First-principles data

compound & case & method & remark & E_des(etch product) [eV] \\
\hline
fluorinated monoclinic HfO2(-111), with 18.3 F per nm² & reaction Hf(hfac)* + 3 F* → Hf vacancy + HfF3(hfac)(g) at a top Hf atom (originally bonded to already come out onto the surface, 6.3 Å from its site, and has 6 F), in a rebuilt form of the surface, 1.31 nm² cell & RPBE//r²SCAN+rVV10 & not checked against measurements; the surface has many rebuilt forms, and lower ones may exist; the surface is metastable, as it has a lower form & -0.16 \\